TaNS (P3m1, #156)
functional: r2SCAN+rVV10
mean atomic volume: 16.5 Å³ per atom

Co3O5 (C2/c, #15)
functional: r2SCAN+U
mean atomic volume: 8.5 Å³ per atom